1. scandium iron oxide (ScFeO<sub>3</sub>) in Amm2: TM (remark: not the ground state) formation energy -2.35 eV/atom
2. In2GaAlN4 in P3m1: PET-OMAD-S (machine-learned potential) (remark: without LO-TO splitting) highest zone-center phonon 740 cm-1
3. Ni-Au-Ag compound Ni<sub>2</sub>AuAg<sub>3</sub> in P4/mmm: DFT (r2SCAN) magnetic moment 0.12 μB/atom
4. barium gold silicide (BaAu<sub>3</sub>Si) in I4mm: DFT (r2SCAN) density of states within about 0.2 eV of the Fermi level 0.418 states/eV per atom, Drude plasma energy (mean over directions) 3.966 eV, Drude plasma energy (in the basal plane) 3.874 eV, Drude plasma energy (along c) 4.142 eV, resistivity times mean free path, ρλ (mean over directions) 18.74 10⁻¹⁶ Ω m², resistivity times mean free path, ρλ (in the basal plane) 19.58 10⁻¹⁶ Ω m²
5. Sc-Ni-Cu-Al compound ScNiCuAl in F-43m: hybrid DFT (HSE06) density of states within about 0.2 eV of the Fermi level 0.451 states/eV per atom, mean Fermi velocity 5.783 10⁵ m/s, shear modulus (Hill average) 44.89 GPa, Young's modulus (Hill average) 120.0 GPa, elastic constant C11 174.6 GPa, elastic constant C12 95.78 GPa
6. Ir-Pt compound IrPt in Pm-3m: MACE-MPA-0 (machine-learned potential) volume 15.6 Å³/atom
7. V-Rh-Pt compound VRh<sub>2</sub>Pt in P4/mmm: hybrid DFT (HSE06) theoretical band gap 0.00 eV
8. lithium lead fluoride (Li<sub>2</sub>PbF<sub>6</sub>) in P-31m: DFT (r2SCAN) static dielectric constant 7.6
9. Sn4Se5S3 in Cm: rev-vdW-DF2 (remark: doubtful: the gap is so narrow that the bands may be inverted) hole mass (harmonic mean over directions) 0.620 m_e
10. La<sub>6</sub>AsP<sub>2</sub>Sb<sub>3</sub> in C2/m: rev-vdW-DF2 density of states within about 0.4 eV of the Fermi level 0.221 states/eV per atom, energy of mixing from La2AsSb and La2PSb in the R-3m structure 1.145 meV/atom
11. Ba₂Cu₂STeSe in Cm: PET-MAD-S 1.6 (machine-learned potential) lowest optical phonon at the zone centre (negative if imaginary) 50.37 cm⁻¹
12. ordered Cu<sub>2</sub>Te<sub>0.5</sub>Se<sub>2.5</sub> in I4/m: DFT (r2SCAN) lowest optical phonon at the zone centre (negative if imaginary) 63.08 cm⁻¹